DFT results

- Fe₇GaN₂ [Fm3̄m]: PBEsol+DMFT largest long-lived d-shell local moment in the paramagnetic state 2.555 μB, max. instantaneous d moment 2.788 μB
- W₂Ti₂Mo₄Se₁₅S [P1]: PBEsol+DMFT largest long-lived d-shell local moment in the paramagnetic state 0.235 μB, max. instantaneous d moment 1.779 μB
- TiS₃ [P2₁/m], Co on the Ti site, 25% Co doping: PBEsol+DMFT largest long-lived d-shell local moment in the paramagnetic state 0.255 μB, max. instantaneous d moment 1.452 μB
- TaNbV₂O₁₀ [P1], neutral O monovacancy (site 7 of 10), 28-atom simulation cell: PBEsol+DMFT largest long-lived d-shell local moment in the paramagnetic state 0.987 μB, max. instantaneous d moment 1.636 μB
- SrNiSi₂ [R3m], neutral H interstitial, 32-atom simulation cell: PBEsol+DMFT largest long-lived d-shell local moment in the paramagnetic state 0.000 μB, max. instantaneous d moment 0.947 μB
- pyrite-type PdSe₂, Be on the Pd site, on 1 of 8 sublattice sites: PBEsol+DMFT largest long-lived d-shell local moment in the paramagnetic state 0.115 μB, max. instantaneous d moment 0.896 μB
- Mn₆Rh₅Pd(010) [Cmmm], d_slab = 6.4 Å: PBEsol+DMFT largest long-lived d-shell local moment in the paramagnetic state 4.025 μB, max. instantaneous d moment 4.113 μB
- Fe₂Ni₇ [P3̄1m]: PBEsol+DMFT largest long-lived d-shell local moment in the paramagnetic state 2.240 μB, max. instantaneous d moment 2.583 μB
- B1 CrN(001), d_slab = 18.2 Å: PBEsol+DMFT (remark: not the ground state) largest long-lived d-shell local moment in the paramagnetic state 2.822 μB, max. instantaneous d moment 3.049 μB
- Sc₂ZrTiCo₄ [P4/mmm]: PBEsol+DMFT largest long-lived d-shell local moment in the paramagnetic state 0.335 μB, max. instantaneous d moment 1.619 μB, mass enhancement factor 1.514
- Co₆BSn₂(111) [Fm3̄m], d_slab = 8.6 Å: PBEsol+DMFT largest long-lived d-shell local moment in the paramagnetic state 0.740 μB, max. instantaneous d moment 1.546 μB, mass enhancement factor 2.081
- MoAl4 [I4/m]: PBEsol+DMFT largest long-lived d-shell local moment in the paramagnetic state 0.190 μB, max. instantaneous d moment 1.713 μB, mass enhancement factor 1.102
- Fe₃Ga [Pm3̄n]: PBEsol+DMFT largest long-lived d-shell local moment in the paramagnetic state 1.719 μB, max. instantaneous d moment 2.324 μB
- TaFeRhZn [F4̄3m]: PBEsol+DMFT largest long-lived d-shell local moment in the paramagnetic state 0.167 μB, max. instantaneous d moment 1.704 μB, mass enhancement factor 1.366
- TiNi₄P₂ [P4₂/mnm], Te on the P site, on 1 of 8 sublattice sites: PBEsol+DMFT largest long-lived d-shell local moment in the paramagnetic state 0.233 μB, max. instantaneous d moment 1.645 μB
- Mn₂RuC₆N₆ [P3̄1m]: PBEsol+DMFT largest long-lived d-shell local moment in the paramagnetic state 4.794 μB, max. instantaneous d moment 4.816 μB